Compound, System, Method, Remark, Bader charge on C in the ground state [e], "Bader charge on C in the core-hole state, including the charge of the hole [e]", Bader electrons gained by the adsorbate upon core-hole creation (overestimates the charge transfer), Highest minus lowest initial-state C 1s core-level shift (CLS) among like atoms [eV]
amorphous SiO2 with 4.1 OH per nm², "C atom (in C6H16N, which has no bond to the surface; bonded to 3 H and C; one of 3 alike) of reacted NEt3 (turned into C6H16N (with H from the slab, with no bond to the surface)), coverage 0.69 per nm²", r²SCAN on r²SCAN+rVV10 geometries, "one small patch, and a learned potential made the glass; the surface is metastable, as it has a lower form; other products may be lower", 0.00, -1.12, 0.06, 0.32